Crystal & Symmetry & System & Functional & Remark & Result \\
\hline
MgZn2O3(100) surface & C2, No. 5 & 14.5-Å-thick slab & PET-OMAD-S (machine-learned potential) & - & surface energy 1.22 J/m² \\
ordered Zr0.5Ti0.5Se2 & P2/m, No. 10 & two-dimensional (2D) nanosheet, layer count 2 & LDA & doubtful & density of states within about 0.2 eV of the Fermi level 0.185 states/eV per atom \\